Simulation summary

tetragonal HfTiN2 (No. 123), biaxial ε_∥ = +1%, (001) plane | revPBE | average volume per atom: 11.2 Å³/atom
tetragonal Zr2TiSiO8 (No. 119), biaxial ε_∥ = +2%, (001) plane | MACE-MPA-0 (machine-learned potential) | average volume per atom: 12.4 Å³/atom